We ran DFT (PBEsol) on a (11-20)-oriented surface of Na3I2Br (P-6m2, No. 187) (8.6 Å film) and found that its computed band gap is 3.61 eV.

We ran DFT-LDA on a (11-20)-oriented surface of AlCu (R-3m, No. 166) (6.9 Å film) (remark: doubtful: it includes the strain energy of another functional's geometry) and found that its surface energy is 1.57 J/m2.

When a neutral Ga-site vacancy in InGaAl2N4 (P-42m, No. 111) (32-atom cell) is calculated with r2SCAN meta-GGA, the mean outward shift of the defect site's first shell of neighbours is 0.266 Å and the largest shift of a host atom is 0.279 Å.

When a (010)-oriented surface of La2OS2 (Pnma, No. 62) (8.1 Å film) is calculated with DFT (PBEsol), the electron affinity is 2.16 eV.

When zinc tin nitride (Pca21, No. 29) is calculated with DFT (PBE), the volume is 14.1 Å³/atom.

When a (110)-oriented surface of Fe2CoCu (Pmmm, No. 47) (4.2 Å film) is calculated with DFT (PBEsol), the work function is 4.76 eV.

When a neutral O-site vacancy (site 2 of 2) in Li2TaNbO6 (R3, No. 146) (40-atom cell) is calculated with HSE06@PBE, the computed widest gap near the Fermi level is 4.076 eV and the computed gap between filled and empty levels is 1.102 eV.

When Ti2BC (P21/m, No. 11) is calculated with DFT (PBEsol), the lowest optical phonon at the zone centre (negative if imaginary) is 212.6 cm⁻¹.

When NbWTe4 (Cm, No. 8) is calculated with rev-vdW-DF2, the density of states within about 0.2 eV of the Fermi level is 0.509 states/eV per atom.

We ran DFT (PBEsol) on AgIr3 (Pm-3m) (remark: doubtful: it includes the strain energy of another functional's geometry) and found that its energy of mixing from Ir and Ag in the Fm-3m structure is 490.2 meV/atom.

When RuIrZnSn (P4mm) is calculated with DFT (PBEsol), the lattice constant a is 3.126 Å, the lattice constant c is 6.085 Å, the density is 13.33 g/cm³, the mean distance to the nearest neighbour is 2.657 Å and the shortest distance between two atoms is 2.644 Å.

We ran DFT (PBE) on a neutral Fe-site vacancy in goethite (HFeO2) (32-atom cell) and found that its mean outward shift of the defect site's first shell of neighbours is 0.155 Å and its largest shift of a host atom is 0.398 Å.

We ran DFT (PBEsol) on a neutral Si-site vacancy (site 2 of 5) in SnSi5C4Ge2 (P1, No. 1) (24-atom cell) and found that its mean outward shift of the defect site's first shell of neighbours is -0.460 Å and its largest shift of a host atom is 1.877 Å.

We ran DFT (PBE) on a (001)-oriented surface of B1 hafnium(III) nitride (13.5 Å film) (remark: doubtful: it includes the strain energy of another functional's geometry) and found that its surface energy is 1.45 J/m2.

We ran DFT (PBEsol) on a (100)-oriented surface of IrCu2Al3 (Cmmm, No. 65) (8.4 Å film) and found that its work function is 4.68 eV.

We ran DFT (PBE) on the (001) surface of PdNi (Pmmn) (21.6 Å film) and found that its surface energy is 1.56 J/m2.